Computed values

1. ZnCdTe2 [P4/mmm]: PET-OMAD-S (machine-learned potential) mixing energy relative to CdTe and ZnTe in the Fm-3m structure 30.54 meV atom⁻¹